Crystal; Space group; Case; Theory; Cell volume per atom [A^3/atom]
Ti₂Ta₃V₃ intermetallic; Immm, no. 71; at 10 GPa; PBEsol; 14.8
Ru₂NdAsP; I4mm, no. 107; -; PET-OMat-S (machine-learned potential); 17.6